Calculated properties

Crystal & Symmetry & Case & Method & Remark & Result \\
\hline
PbS & No. 38 & (001) in-plane biaxial strain of +1.5% & PET-OMAD-S (machine-learned potential) & doubtful: it relaxed to a cell whose proportions differ from the given one's by over 8% & E$_{strained}$ − E$_{unstrained}$ 1.068 meV/atom; mean biaxial stress (tension positive) 0.383 GPa \\
CoPd & No. 166 & at 10 GPa & PBEsol+DMFT & doubtful: the cells may be in different spin or electronic states, so their differences needn't come from the stated change & maximum dynamically screened moment of a d shell in the paramagnetic state 1.840 μ_B; instantaneous d-shell moment (maximum over sites) 1.948 μ_B \\
TiRuNi$_{3}$Al$_{3}$ & No. 38 & -0.8% [100] uniaxial strain & MS0 & - & density of states within about 0.2 eV of the Fermi energy 0.616 states/eV per atom \\
Ti$_{2}$WHf$_{3}$ & No. 123 & - & HSE06 & - & ΔE$_{f}$ 0.23 eV per atom \\
Ga$_{3}$SiCP$_{2}$N & No. 6 & - & r2SCAN & - & theoretical lowest direct bandgap 0.804 eV \\
VRe$_{7}$ & No. 123 & same cell size and shape as VW$_{7}$ & PBEsol & - & C33 358.9 GPa; C44 138.7 GPa; Poisson's ratio (Voigt–Reuss–Hill average) 0.332; v$_{L}$ (polycrystal) 4.743 km/s; transverse acoustic velocity v$_{T}$ in polycrystalline form 2.379 km/s; θ$_{D}$ from elastic constants 319.7 K \\
CrFe3Te4 & P-43m & -3% biaxial strain in the (001) plane, other dimensions held & v2-sregTM & - & net spin moment 0.96 μB per atom \\
ZnGeO3 & Pnma & - & rigid-ion Morse (force field) & - & average volume per atom 9.3 A^3/atom \\